Simulation summary

According to r2SCAN+rVV10 shifted to the HSE06 gap, tetragonal MnAl2Te4 (I-4) has a refractive index at 589 nm (across c) of 2.84 and a refractive index at 589 nm (along c) of 2.83.

According to r2SCAN shifted to the HSE06 gap, SrYAlS4 (P21/m) has a refractive index at 589 nm (along b) of 2.31, a refractive index at 589 nm (at 52° from c) of 2.33 and a refractive index at 589 nm (at 35° from a) of 2.37.

According to r2SCAN+rVV10 shifted to the HSE06 gap, trigonal Y3SBr7 (P3m1) has a refractive index at 589 nm (across c) of 2.01 and a refractive index at 589 nm (along c) of 1.94.

At the r2SCAN shifted to the HSE06 gap level, orthorhombic RuSeS (Pmn21) shows a refractive index at 589 nm (along a) of 4.27, a refractive index at 589 nm (along b) of 5.04 and a refractive index at 589 nm (along c) of 4.45.

According to r2SCAN shifted to the HSE06 gap, AgIn(BF4)2 (P-3) has a refractive index at 589 nm (across c) of 1.50 and a refractive index at 589 nm (along c) of 1.52.

According to r2SCAN shifted to the HSE06 gap, monoclinic Li2MgNpSe4 (P2/m) has a refractive index at 589 nm (at 39° from c) of 2.71, a refractive index at 589 nm (along b) of 2.92 and a refractive index at 589 nm (at 20° from a) of 2.96.

At the r2SCAN+rVV10 shifted to the HSE06 gap level, orthorhombic C12H12ErNaO12 (C2221) shows a refractive index at 589 nm (along a) of 1.73, a refractive index at 589 nm (along b) of 1.83 and a refractive index at 589 nm (along c) of 1.58.

According to r2SCAN+rVV10 shifted to the HSE06 gap, tetragonal KNaMgTe2 (I-4m2) has a refractive index at 589 nm (across c) of 2.36 and a refractive index at 589 nm (along c) of 2.44.

According to r2SCAN shifted to the HSE06 gap with spin–orbit coupling, Ba3Bi2 (R-3c) has a refractive index at 589 nm (across c) of 3.17 and a refractive index at 589 nm (along c) of 2.76.

According to r2SCAN+rVV10 shifted to the HSE06 gap, monoclinic C7H12N2O6 (P21) has a refractive index at 589 nm (along b) of 1.51, a refractive index at 589 nm (at 39° from a) of 1.79 and a refractive index at 589 nm (at 26° from c) of 1.83.

According to r2SCAN+rVV10 shifted to the HSE06 gap, Tl2CaThSe4 (P2/m) has a refractive index at 589 nm (nearly perpendicular to the bc plane) of 2.85, a refractive index at 589 nm (along b) of 2.88 and a refractive index at 589 nm (at 4° from c) of 3.03.

At the r2SCAN shifted to the HSE06 gap level, AgPdF3 (P21/m) shows a refractive index at 589 nm (at 45° from a) of 1.98, a refractive index at 589 nm (along b) of 2.14 and a refractive index at 589 nm (at 38° from c) of 2.20.

According to r2SCAN shifted to the HSE06 gap, orthorhombic Na2W2O7 (Cmc21) has a refractive index at 589 nm (along a) of 2.17, a refractive index at 589 nm (along b) of 2.15 and a refractive index at 589 nm (along c) of 2.22.

At the r2SCAN+rVV10 shifted to the HSE06 gap level, orthorhombic CsBaAs (Pnma) shows a refractive index at 589 nm (along a) of 3.33, a refractive index at 589 nm (along b) of 3.08 and a refractive index at 589 nm (along c) of 3.11.

According to r2SCAN+U shifted to the HSE06 gap, orthorhombic Ba4YMo3O12 (Immm) has a refractive index at 589 nm (along a) of 3.57, a refractive index at 589 nm (along b) of 2.50 and a refractive index at 589 nm (along c) of 2.10.

At the r2SCAN+U shifted to the HSE06 gap level, trigonal CsNaWF6 (P-31c) shows a refractive index at 589 nm (across c) of 1.47 and a refractive index at 589 nm (along c) of 1.46.